Task: estimate the DFT-r2SCAN result for Cs₂In₇Sb (P4̄m2, #115).
Answer: bulk modulus B0 28 GPa

Q: What does r2SCAN+rVV10 give for Hf₅ZnSb₃ (P6₃/mcm, #193)?
A: The bulk modulus B0 is 133 GPa.

Q: What does r2SCAN+U give for Ruddlesden–Popper Sr3Ti2O7 (I4/mmm)?
A: The bulk modulus B0 is 154 GPa.

Task: estimate the r2SCAN+U result for RaNi₂F₆ (P3̄1m, #162).
Answer: bulk modulus B0 69 GPa

Q: What does DFT-r2SCAN give for K2ZnGeTe4 (I-42m)?
A: The bulk modulus B0 is 20 GPa.

Task: estimate the DFT-r2SCAN result for TiAl₂ (Cmmm, #65).
Answer: bulk modulus B0 118 GPa

Task: estimate the DFT-r2SCAN result for dilithium disulfide (P4₂/mnm, #136).
Answer: bulk modulus B0 33 GPa

Q: What does DFT-r2SCAN give for YOsSi (Pnma, #62)?
A: The bulk modulus B0 is 155 GPa.

Q: What does r2SCAN+U give for Ca₆CdMnO₈ (P4/mmm, #123)?
A: The bulk modulus B0 is 124 GPa.

Q: What does r2SCAN+U give for Li₂Al₂CrSbO₈ (Cm, #8)?
A: The bulk modulus B0 is 172 GPa.

Task: estimate the r2SCAN+rVV10 result for GaGeSb (P3̄m1, #164).
Answer: bulk modulus B0 58 GPa

Q: What does DFT-r2SCAN give for ThCu6Al6 (Immm)?
A: The bulk modulus B0 is 126 GPa.